Simulation summary

Ti4Ga2N (space group P4/mmm), (102) surface; r²SCAN; surface energy 2.03 J/m2
I4/mcm Hf2Si(101) on Pna21 ZnSiN2(010); r2SCAN+rVV10 (remark: this method failed a lab check: work of separation); work of separation 2.80 J/m²
cubic MgZr3N (space group No. 221), (111) slab; r²SCAN; work function 4.23 eV
Pd2B(010)/MgO(100); r2SCAN+rVV10 with HSE06 band edges (remark: this method failed a lab check: a barrier's change between two metals on one substrate); electron barrier 3.67 eV; hole barrier 3.03 eV
Hf(10-10)/LiOH(001); r2SCAN+rVV10 with HSE06 band edges (remark: this method failed a lab check: a barrier's change between two metals on one substrate); electron barrier 0.874 eV; hole barrier 5.31 eV
P63mc Ru7B3(0001) on R-3m CdCl2(0001); r2SCAN+rVV10 (remark: this method failed a lab check: work of separation); work of separation 0.782 J/m²
TbHg(111)/GaGeTe(0001); r2SCAN+rVV10; shortest distance across 2.96 Å; interface dipole -1.87 eV
TbHg(100)/CdO(100); r2SCAN+rVV10; shortest distance across 2.12 Å; interface dipole -0.220 eV
Ti(0001)/Co2FeAl(111); r2SCAN+rVV10; work of separation 5.37 J/m²; shortest distance across 2.11 Å
Re(0001) on ZrC(110) (rock salt structure); r2SCAN+rVV10; work of separation 4.74 J/m²; work of adhesion (at most twice the metal's surface energy) 4.74 J/m²; contact angle 61.4 degrees; spacing 1.66 Å
Pmmn Cu3Al(100) on P21/c HfO2(10-1); r2SCAN+rVV10 (remark: this method failed a lab check: work of separation); work of separation 1.29 J/m²
TbZn(110)/BP(110); r2SCAN+rVV10 (remark: this method failed a lab check: work of separation); work of separation 2.60 J/m²